Computed values

Li2HgGeS2Se2 (Fmm2), biaxially strained by -1% in the (001) plane by r2SCAN -> electron effective mass 0.20 m_0
FeS (P-6m2) by LDA (remark: not the ground state) -> orbital moment of the most magnetic element 0.062 μ_B
Mn2NiO8 (P-3), magnetic moments in a 120° spiral by rev-vdW-DF2 -> mean nearest-neighbor separation 1.649 Å
NpSeO5, 2D sheet by HISS -> total magnetic moment per atom 0.14 μB per atom
CO2 (P4_2/mnm), pressure: 2 GPa by rVV10 -> electron effective mass 0.76 m_0
MoCo2Al3 (P4/mmm) by PBEsol -> mean atomic volume 12.5 Å^3/atom
VNiAs (Pnma) by rMS-RPBEl (remark: doubtful: it includes the strain energy of another functional's geometry) -> heat of formation -0.47 eV atom⁻¹
HfTi2Zn2Al2 (P2/m) by r²SCAN-L -> density of states N(E) averaged over approximately EF ± 0.4 eV 0.719 states/eV per atom
Re3ZrS4Te4 (R3m) by r2SCAN -> mean atomic volume 23.4 Å^3/atom
Co2Pb5 (R-3m) by MACE-MPA-0 (machine-learned potential) -> bulk modulus B 51 GPa
VNbO5 (P4/nmm) by rev-vdW-DF2 -> mean atomic volume 13.4 Å^3/atom
Bi2O2Se (I4/mmm), +2.25% shear strain between [001] and [100] by LDA -> E(ε) − E(0) 0.640 meV/atom, shearing stress (τ) 0.515 GPa